Relaxed structures from a DFT study of C on B's site next to C on N's site in BN (F-43m)

They can include metastable forms, forms that only their symmetry keeps from distorting, and reference structures, such as a clean host or a free molecule. Many lattices were held, and may come from another functional. Learned potentials proposed many of the starting structures, and made any amorphous part.

A supercell with the defect (107 B, 2 C and 107 N atoms), relaxed in r2SCAN:
216
Lattice="0 10.8294 0 -10.8294 0 0 0 0 10.8294" pbc="T T T"
B -7.219 0 0
B -3.607 0 0
B 0.001 0.001 -0.001
B -9.024 1.805 -0.001
B -5.414 1.805 0
B -1.804 1.806 -0.001
B -7.22 3.609 -0.001
B -3.607 3.612 0.002
B 0 3.61 0
B -9.026 5.414 -0.001
B -1.806 5.416 0.007
B -7.219 7.217 0
B -3.611 7.221 0.001
B -0.002 7.217 0.002
B -9.024 9.024 0
B -5.413 9.023 0
N -9.926 0.902 0.902
N -6.316 0.9 0.904
N -2.707 0.902 0.902
N -8.122 2.706 0.902
N -4.513 2.705 0.902
N -0.902 2.707 0.902
N -9.927 4.512 0.902
N -6.321 4.51 0.9
N -2.71 4.509 0.899
N -8.122 6.317 0.902
N -4.528 6.316 0.889
N -0.9 6.319 0.899
N -9.925 8.123 0.902
N -6.311 8.122 0.91
N -2.706 8.137 0.889
N -8.12 9.926 0.904
N -4.512 9.921 0.91
N -0.901 9.93 0.9
B -9.023 0.001 1.805
B -5.413 -0.001 1.806
B -1.801 0.003 1.801
B -7.22 1.803 1.805
B -3.609 1.807 1.805
B 0.001 1.806 1.804
B -9.026 3.609 1.804
B -5.418 3.606 1.805
B -1.806 3.617 1.806
B -7.222 5.411 1.801
B -3.618 5.42 1.81
B -0.007 5.416 1.806
B -9.027 7.219 1.805
B -5.414 7.201 1.798
B -1.81 7.228 1.81
B -10.825 9.028 1.805
B -7.219 9.023 1.806
B -3.591 9.024 1.798
N -8.12 0.9 2.708
N -4.512 0.901 2.708
N -0.903 0.902 2.707
N -9.925 2.706 2.707
N -6.321 2.703 2.707
N -2.708 2.708 2.708
N -8.122 4.512 2.707
N -4.528 4.499 2.706
N -0.9 4.509 2.709
N -9.928 6.318 2.708
N -6.317 6.316 2.706
C -2.737 6.347 2.737
N -8.121 8.122 2.708
N -4.494 8.104 2.74
N -0.889 8.137 2.706
N -9.923 9.931 2.707
N -6.311 9.921 2.71
N -2.706 9.927 2.706
B -7.219 0 3.612
B -3.609 0.003 3.609
B 0 0 3.607
B -9.024 1.805 3.609
B -5.416 1.805 3.61
B -1.805 1.807 3.609
B -7.219 3.61 3.607
B -3.611 3.611 3.611
B -0.002 3.612 3.607
B -9.027 5.415 3.609
B -5.414 5.408 3.591
B -1.81 5.42 3.618
B -7.222 7.219 3.609
C -3.601 7.211 3.6
B -0.001 7.221 3.611
B -9.024 9.026 3.61
B -5.418 9.028 3.623
B -1.798 9.024 3.591
N -9.928 0.901 4.512
N -6.318 0.902 4.513
N -2.708 0.901 4.512
N -8.121 2.708 4.512
N -4.514 2.705 4.514
N -0.902 2.705 4.513
N -9.925 4.512 4.513
N -6.311 4.52 4.512
N -2.706 4.499 4.527
N -8.121 6.318 4.512
N -4.494 6.349 4.494
N -0.889 6.316 4.527
N -9.924 8.124 4.514
N -6.319 8.124 4.515
N -2.74 8.104 4.494
N -8.121 9.927 4.513
N -4.515 9.928 4.515
N -0.91 9.921 4.512
B -9.026 0.001 5.415
B -5.418 0.004 5.418
B -1.806 -0.001 5.412
B -7.22 1.806 5.415
B -3.61 1.805 5.415
B -0.001 1.805 5.414
B -9.024 3.611 5.414
B -5.413 3.611 5.412
B -1.806 3.606 5.418
B -10.825 5.416 5.418
B -7.219 5.416 5.412
B -3.591 5.408 5.413
B -9.024 7.22 5.415
B -5.418 7.233 5.418
B -1.798 7.201 5.413
B -7.223 9.028 5.418
B -3.623 9.028 5.418
B -0.001 9.023 5.413
N -8.123 0.903 6.317
N -4.513 0.902 6.317
N -0.904 0.9 6.316
N -9.926 2.707 6.317
N -6.316 2.709 6.316
N -2.708 2.703 6.321
N -8.12 4.514 6.316
N -4.512 4.52 6.311
N -0.9 4.51 6.32
N -9.923 6.317 6.321
N -6.311 6.319 6.311
N -2.706 6.316 6.316
N -8.121 8.123 6.317
N -4.515 8.124 6.318
N -0.91 8.122 6.311
N -9.929 9.926 6.316
N -6.319 9.928 6.318
N -2.71 9.921 6.311
B -7.221 0.002 7.221
B -3.612 0 7.219
B -0.001 0 7.219
B -9.025 1.805 7.219
B -5.415 1.806 7.22
B -1.805 1.803 7.22
B -7.219 3.611 7.219
B -3.607 3.61 7.219
B 0.001 3.609 7.22
B -9.023 5.415 7.22
B -5.413 5.416 7.218
B -1.801 5.411 7.222
B -7.219 7.222 7.219
B -3.609 7.219 7.222
B 0 7.217 7.219
B -9.026 9.025 7.22
B -5.418 9.028 7.223
B -1.806 9.023 7.218
N -9.927 0.902 8.121
N -6.317 0.903 8.122
N -2.708 0.9 8.12
N -8.121 2.708 8.121
N -4.513 2.708 8.12
N -0.902 2.706 8.122
N -9.926 4.512 8.122
N -6.316 4.514 8.119
N -2.707 4.512 8.122
N -8.12 6.318 8.12
N -4.512 6.318 8.121
N -0.903 6.317 8.122
N -9.928 8.122 8.12
N -6.318 8.123 8.121
N -2.708 8.122 8.121
N -8.123 9.927 8.122
N -4.513 9.927 8.121
N -0.904 9.926 8.119
B -9.025 0 9.025
B -5.415 0.001 9.025
B -1.805 0.001 9.023
B -7.22 1.805 9.025
B -3.609 1.805 9.024
B 0 1.805 9.024
B -9.024 3.61 9.024
B -5.414 3.611 9.024
B -1.804 3.609 9.026
B -7.22 5.415 9.023
B -3.609 5.415 9.027
B 0.001 5.414 9.026
B -9.024 7.219 9.024
B -5.416 7.22 9.024
B -1.805 7.219 9.027
B -7.22 9.025 9.025
B -3.61 9.026 9.024
B -0.001 9.024 9.024
N -8.121 0.902 9.927
N -4.513 0.901 9.928
N -0.902 0.902 9.925
N -9.926 2.707 9.926
N -6.317 2.707 9.926
N -2.708 2.706 9.925
N -8.122 4.512 9.925
N -4.513 4.512 9.925
N -0.902 4.512 9.926
N -9.925 6.317 9.925
N -6.321 6.317 9.923
N -2.709 6.318 9.928
N -8.121 8.122 9.928
N -4.514 8.124 9.924
N -0.902 8.123 9.925
N -9.927 9.927 9.926
N -6.316 9.926 9.929
N -2.708 9.931 9.923
B -5.418 5.416 10.825
B -1.806 9.028 10.825
